DFT results

- Hg2ZnO3 (mercury zinc oxide) (Cmc21): SevenNet-l3i5 (machine-learned potential) bulk modulus K 96 GPa